Calculated properties

1. Pt7Ni2 in P-31m, +2.4% biaxial strain in the (11-20) plane: PBEsol total magnetic moment per atom 0.4 Bohr magnetons per atom
2. trigonal CrTi2SiC4 in P3m1: r²SCAN+rVV10 formation energy from the elements -0.1 eV per atom
3. orthorhombic AuCu4Sn3 in Pmm2: LDA electronic DOS in a window of about ±0.4 eV centered on the Fermi energy 0.374 states/eV per atom
4. tetragonal Li2MgPbSe4 in I-4: r²SCAN+rVV10 theoretical bandgap 1.3 eV
5. SnZnSe2 in R3m: PET-OMat-S+D3(BJ) (machine-learned potential) Voigt–Reuss–Hill shear modulus 15.17 GPa, modulus of elasticity (Hill average) 38.46 GPa, C11 66.60 GPa, C12 24.48 GPa, C13 10.22 GPa, C33 38.81 GPa
6. monoclinic In2TeSSe in Cc: WC theoretical min. direct gap 1.397 eV
7. monoclinic Tl3InP2Bi2 in C2: PBEsol atomic volume 33 Å3/atom
8. triclinic Zn3CdSSe2Te in P1: r2SCAN average electron effective mass 0.13 m_0
9. rhombohedral InBPSb in R3m, -1% strain applied along the [0001] axis: vdW-DF3-opt1 atomic volume 22 Å3/atom
10. tetragonal Hf4PtPd in P4/mmm, -1.2% strain applied along the [001] axis: PBEsol (remark: without LO-TO splitting) top zone-centre optical mode 177 cm-1
11. NaLa2TaO6 in P21/c: CHGNet 0.3.0 (machine-learned potential) lowest optical-branch frequency at the BZ center (negative for an imaginary mode) 47.97 cm-1
12. MgLu2Ag in Fm-3m: HSE06 lowest optical-branch frequency at the BZ center (negative for an imaginary mode) 69.83 cm-1